Calculated properties

When a neutral interstitial Li atom (Li_i) in CdSe (R3m) (24-site supercell, μ_Se at the Se-rich limit) is calculated with r2SCAN, the defect formation enthalpy ΔH_f is 0.00 eV.
We ran HSE12s on Zr2RhNiCu2In2 (P-4m2) and found that its density of electronic states g(E) within roughly 0.4 eV on either side of the Fermi level is 0.454 states/eV per atom.